bare Mo(110) surface against a hydroxylated ZrO₂(-111) surface of the monoclinic phase, with 4.5 bridging OH per nm², initial uptake of MoO2Cl2 after the inhibitor butylphosphonic acid (100 Pa; a layer with a one-molecule gap in each cell wherever it stays), under 10 Pa of precursor | transition-state theory on rev-vdW-DF2//r²SCAN+rVV10 (no better than guessing on published processes) (remark: this method missed its lab check on sticking probabilities; first steps on ideal surfaces, not a film's selectivity; this approach missed its lab check on selectivity; uptake on ZrO2 is rough) | base-10 logarithm of the uptake rate on Mo(110) relative to ZrO₂ at 250 °C -2.5